Computed values

1. AlF4In (I4/mcm, No. 140): DFT (r2SCAN) calculated band-gap energy 3.33 eV
2. IrNbSr (P4/nmm, No. 129): DFT (r2SCAN) mean imaginary dielectric constant ε₂ due to interband transitions at wavelengths of 800 to 2500 nm 10
3. C6H13O3P (P21/m, No. 11): r2SCAN + spin-orbit coupling SOC-induced valence-band spin splitting 0.00 meV, valence-band spin-splitting constant 0.00 eV Å, conduction-band spin splitting 0.00 meV, conduction-band spin-splitting constant α 0.00 eV Å
4. C20H32CdN4O6S2 (P-1): r2SCAN+rVV10 ΔE_hull 164 meV per atom, E_coh per atom 4.49 eV/atom, mass density 1.78 g cm⁻³